According to r2SCAN + spin-orbit coupling, AsHSr₂ (P2₁/c) has a r²SCAN bandgap including SOC of 1.82 eV.
According to r2SCAN + spin-orbit coupling, C₁₅H₁₅FN₂O₃ (P1̄) has a r²SCAN bandgap including SOC of 3.24 eV.
According to r2SCAN + spin-orbit coupling, InO₈RbSe₂ (R3̄) has a r²SCAN bandgap including SOC of 3.75 eV.
At the r2SCAN + spin-orbit coupling level, Bi₂Rb₃S₆Sc (C2/m) shows a r²SCAN bandgap including SOC of 1.69 eV.
At the r2SCAN + spin-orbit coupling level, CeNa₂Pb₃Se₆ (C2/m) shows a r²SCAN bandgap including SOC of 0.57 eV.
According to r2SCAN + spin-orbit coupling, BaGaLiN₂ (C2/m) has a r²SCAN bandgap including SOC of 1.25 eV.
According to r2SCAN + spin-orbit coupling, H₄LiRbZn (P2₁/m) has a r²SCAN bandgap including SOC of 4.68 eV.
At the r2SCAN + spin-orbit coupling level, CdK₂P₂Sr (Pmc2₁) shows a r²SCAN bandgap including SOC of 1.03 eV.